Simulation summary

orthorhombic Co1 Ge6 Ir3 Rh2 Sr3 in F222, orthorhombic | DFT (r2SCAN) | density of states within about 0.4 eV of the Fermi level: 0.320 states/eV per atom | energy of mixing from SrRhIrGe2 and SrCoIrGe2 in the I-4m2 structure: -1.554 meV/atom
Ti4VC2N3 in R3m, Pb substituting for Ti (site 1 of 4), 1 in 16 | DFT-PBEsol | density of states within about 0.4 eV of the Fermi level: 0.406 states/eV per atom
triclinic Cd5 Hg2 Se7 in P1, triclinic | DFT (r2SCAN) | lattice constant a: 4.353 Å | lattice constant b: 9.706 Å | lattice constant c: 10.64 Å
cubic Ca3 O4 Sr1 in Pm-3m, cubic | SCAN | theoretical widest gap near the Fermi level: 3.850 eV | theoretical gap between filled and empty levels: 3.850 eV
RaCd2As2 in P-3m1, (11-20) surface, 9.1 Å film | hybrid DFT (HSE06) | mean distance to the nearest neighbour: 2.827 Å | distance between the film's outermost nuclei: 6.986 Å | shortest distance between two atoms: 2.671 Å
orthorhombic Ir6 Ti5 V1 (001) in Immm, orthorhombic, d_slab = 6.1 Å | DFT-PBEsol | work function: 4.5 eV
tetragonal In1 Pt2 Sc2 (100) in P4/mbm, tetragonal, d_slab = 11.3 Å | DFT-PBEsol | theoretical band gap: 0.0 eV
trigonal Hf6 N2 O1 in P-31m, trigonal, P at the N position, 1 out of 6 | DFT (r2SCAN) | density of states within about 0.4 eV of the Fermi level: 0.574 states/eV per atom
tetragonal Au3 Ca2 Ga4 Rh1 in P-4m2, tetragonal, neutral Rh on the Au site (5-fold site), calculated in a cell of 30 atoms | DFT (r2SCAN) | mean outward shift of the defect site's first shell of neighbours: -0.095 Å | largest shift of a host atom: 0.152 Å
orthorhombic Mo1 Nb2 W2 (110) in Fmm2, orthorhombic, d_slab = 5.2 Å | DFT-PBEsol | work function: 4.1 eV
trigonal Co2 Ni1 Te6 in P-31m, trigonal, two-dimensional structure, N = 2 layers | rVV10 | density of states within about 0.2 eV of the Fermi level: 0.509 states/eV per atom
monoclinic Al4 Ga1 In2 P7 in Cm, monoclinic | DFT (LDA) | theoretical widest gap near the Fermi level: 1.385 eV | theoretical gap between filled and empty levels: 1.385 eV
SrZn2 in P6/mmm, (10-11) surface, 14.2 Å film | DFT-PBEsol | work function: 2.6 eV
rhombohedral Al1 La2 Pt1 in R3m, rhombohedral | DFT (r2SCAN) | theoretical band gap: 0.0 eV
orthorhombic N1 O2 Zr6 (001) in Pnnm, orthorhombic, d_slab = 4.9 Å | DFT (r2SCAN) | mean distance to the nearest neighbour: 2.142 Å | distance between the film's outermost nuclei: 3.129 Å | shortest distance between two atoms: 2.092 Å
YCo2Si2 in I4/mmm, neutral Y vacancy, 25-atom cell, from the pure elements | hybrid DFT (HSE06) (remark: doubtful: it includes the strain energy of another functional's geometry) | formation energy: 5.3 eV